Crystal, System, Theory, Remark, Energy at the top of the minimum-energy path relative to the unreacted neutral site and isolated H2O [eV]
vacant O site near the interface of orthorhombic-phase HfO2(100) on amorphous SiO2, "5.0 Å into the amorphous SiO2 from interface 1, total charge 0, reaction: Si-Si + H2O → Si-OH + H-Si", r2SCAN+rVV10, one path at one site in one model; may include a change elsewhere in the stack; not checked against measurements, 0.68